DFT results

TASK run on vacant O site near the junction of SiO2 with the (111) surface of Si, interface 1, depth 4.5 Å into a-SiO2, 2 silicon neighbors (remark: one site in one model; shallow levels aren't counted) finished: charge state of lowest formation energy over the whole Si band gap = 0.00 e
DFT (r2SCAN) run on a Si dangling bond (backed by three Si) with added H near the interface of HfSiO4 on Si(001), 0.7 Å into the Si from interface 1, the upper (001) face of Si against HfSiO4 (remark: one site in one model; shallow levels aren't counted; a lower structure may be missing) finished: charge state of lowest formation energy over the whole Si band gap = 0.00 e